Within DFT-r2SCAN, B1 NSc is found to have an energy offset between the first and second valence bands of 0.00 eV.

Within DFT-r2SCAN, Ni3AgO (Pm-3m) is found to have a volume dependence of the magnetic moment, ∂ln m/∂ln V of 4.60 and a bulk modulus (K) of 155 GPa.

Al4GeLa2Pd3 (P-4m2, No. 115) was studied in DFT-r2SCAN, where its occupation n_3p per Al atom equals 2.0, its Al 3p-band center vs. EF (occupied states) equals -2.76 eV, its occupation n_4s per Ge atom equals 1.3, its Ge 4s-band center vs. EF (occupied states) equals -8.89 eV, its occupation n_4p per Ge atom equals 2.9 and its Ge 4p-band center vs. EF (occupied states) equals -3.55 eV.

Within r²SCAN+rVV10, ClIPa (C2/m, No. 12) is found to have a mean Pa Bader volume of 24.3 Å³, a mean I Bader volume of 38.1 Å³ and a mean Cl Bader volume of 25.3 Å³.

Within r²SCAN+rVV10, CaSb2Ti (R-3m, No. 166) is found to have a B0 of 61 GPa.

ordered Hf0.125Zr0.625Ti0.25 (Immm, No. 71) was studied in DFT-r2SCAN, where its imaginary part of the interband dielectric function at 0.5 eV equals 93, its imaginary part of the interband dielectric function at 0.75 eV equals 65, its imaginary part of the interband dielectric function at 1 eV equals 46, its imaginary part of the interband dielectric function at 1.25 eV equals 37, its imaginary part of the interband dielectric function at 1.5 eV equals 33 and its imaginary part of the interband dielectric function at 2 eV equals 24.

CrGa5Zr (P4/mmm, No. 123) was studied in DFT-r2SCAN, where its formation energy from the elements equals -0.29 eV atom⁻¹.

Within DFT-r2SCAN, AlIn2Pd3Zr3 (Amm2, No. 38) is found to have an imaginary part of the interband dielectric function at 0.5 eV of 22, an imaginary part of the interband dielectric function at 0.75 eV of 34, an imaginary part of the interband dielectric function at 1 eV of 30, an imaginary part of the interband dielectric function at 1.25 eV of 28, an imaginary part of the interband dielectric function at 1.5 eV of 30 and an imaginary part of the interband dielectric function at 2 eV of 29.

Within DFT-r2SCAN, CrSi2Ti2 (P4/mbm, No. 127) is found to have a D(EF) of 0.44 per eV per atom.

Br3PSr3 (I4_132, No. 214) was studied in r²SCAN+rVV10, where its ratio of bulk to shear moduli (K/G) equals 1.56, its longitudinal wave velocity equals 3.37 km/s, its transverse wave speed cT equals 1.98 km/s, its average sound speed v_avg equals 2.20 km/s, its characteristic Debye temperature Θ equals 202 K and its κ_min equals 0.39 W/mK.

Within DFT-HSE06, FLiMnO4S (P-1, No. 2) is found to have a calculated minimum direct band gap of 6.05 eV.

In5MgSr6 (Immm, No. 71) was studied in DFT-r2SCAN, where its Vzz at the Mg nucleus equals 0.17 ×10²¹ V/m², its Mg-site field-gradient asymmetry parameter equals 0.32, its abs(CQ) for Mg equals 0.823 MHz and its highest nuclear quadrupole resonance frequency of magnesium equals 0.242 MHz.